First-principles data

- orthorhombic CaEuFe4Si4 (Cmmm, orthorhombic): DFT (PBEsol) energy of mixing from CaFe2Si2 and EuFe2Si2 in the I4/mmm structure 4.501 meV/atom, Poisson's ratio (Hill average) 0.292, longitudinal speed of sound in a polycrystal 5.829 km/s, transverse speed of sound in a polycrystal 3.159 km/s, elastic Debye temperature 425.9 K